## bilayer Hf2PTe2
r²SCAN+rVV10 results
normal stiffness: 49.9 GPa/nm
in-plane interlayer spring constant per unit area (k_∥): 17.3 GPa/nm
interlayer gap between outermost atomic planes: 3.35 Å

## rock-salt MgO(100) on a tetragonal GeO2(100) substrate
r²SCAN+rVV10 results
work of separation W_sep: 0.840 J m-2
minimum interfacial distance: 1.97 Å
interfacial dipole energy: -3.08 eV

## P63/mmc Ti(0001) on Pnma LaInO3(110)
r²SCAN+rVV10 with HSE06 band edges results
remark: this method failed a lab check: a barrier's change between two metals on one substrate
n-type barrier height: 1.06 eV
p-type barrier height: 3.29 eV

## CsCl-type HoHg(111) on a hexagonal BeO(10-10) substrate
r²SCAN+rVV10 results
remark: this method failed a lab check: work of separation
work of separation W_sep: 1.76 J m-2

## orthorhombic AlGaN2(100) [wurtzite (11-20)] on a TiO2(101) (I41/amd) substrate
r²SCAN+rVV10 with HSE06 band edges results
VBM of AlGaN2 relative to TiO2: 1.88 eV
CBM of AlGaN2 relative to TiO2: 2.68 eV

## cubic CaS(100) on a rhombohedral CaCN2(01-12) substrate
r²SCAN+rVV10 with HSE06 band edges results
VBM of CaS relative to CaCN2: 0.490 eV
CBM of CaS relative to CaCN2: -0.968 eV

## Pm-3n V3Sn(100) on P21/m Zn3Mo2O9(10-2)
r²SCAN+rVV10 results
remark: this method failed a lab check: work of separation
work of separation W_sep: 2.03 J m-2

## fcc Pt(100) on a cubic Pd13Te3(100) substrate
r²SCAN+rVV10 results
work of separation W_sep: 3.45 J m-2
minimum interfacial distance: 2.65 Å
contact potential across the interface: 1.07 eV